First-principles data

Crystal  Symmetry  System  Method  Result
Ca$_{2}$In$_{3}$As$_{3}$  P4mm  under uniaxial strain of -0.5% in the [110] direction  PBEsol  N(E) within ~0.2 eV of E$_{F}$ 0.282 states/eV per atom; elastic strain energy 0.101 meV/atom; uniaxial stress σ (positive in tension) -0.327 GPa
HgBi$_{2}$  P6/mmm  -  revTPSS  N(E) within ~0.2 eV of E$_{F}$ 0.481 states/eV per atom; mean carrier speed at the Fermi energy 10.07 10⁵ m/s
AuInTe$_{2}$  R$\bar{3}$m  -  PBE  B$_{0}$ 58 GPa
Zn2SO4  P2/c  +1.5% biaxial strain in the (001) plane, other dimensions held  PBE+D3(BJ)  theoretical lowest direct bandgap 3.039 eV
ordered ZnS$_{0.5}$Se$_{0.5}$  P3m1  -  PBEsol  harmonic average of the effective mass of holes over crystal directions 0.333 m_e
Cd$_{2}$HgS$_{2}$Se  P3m1  -  mBJ  theoretical electronic band gap 1.33 eV
Al4NPAs2  I-4  -  MACE-MPA-0+D3(BJ) (machine-learned potential)  lowest zone-center optical phonon frequency (negative if imaginary) 112.5 1/cm
ordered CoPdSi$_{0.5}$Ge$_{0.5}$  P3m1  under uniaxial strain of -2.25% in the [0001] direction  PBEsol  mean atomic volume 12.6 Å³ per atom